First-principles data

formula & case & method & remark & quadrupole coupling C_Q of ¹⁷O [MHz] \\
\hline
amorphous phase of InGaZnO$_4$ (3 K/ps quench) & O atom (bonded to 3 In and 1 Ga at 1.87 to 2.40 Å), defect-free, quenched sample 1 & LAK on r²SCAN geometries & such values missed their lab check; a learned potential made the glass; the sign means little, as η is near 1 & 1.93 \\